Calculated properties

[the learned potential PET-MAD, at its own relaxed structure and not DFT's] SrY2Se4 (space group C2/m): MLIP-relaxed volume = 30.82 Å³/atom, formation energy ΔEf with structures relaxed and evaluated by a machine-learned interatomic potential = -2.271 eV atom⁻¹, ML-potential decomposition energy (negative if stable, all structures relaxed with the same potential) = 19 meV per atom
[the learned potential PET-MAD, at its own relaxed structure and not DFT's] tristrontium diphosphide (space group Immm): MLIP-relaxed volume = 38.07 Å³/atom, formation energy ΔEf with structures relaxed and evaluated by a machine-learned interatomic potential = -1.198 eV atom⁻¹, ML-potential decomposition energy (negative if stable, all structures relaxed with the same potential) = 89 meV per atom [observed: Sr3P2 (phase not stated): formation enthalpy = -160.03 kcal/mol (298 K)]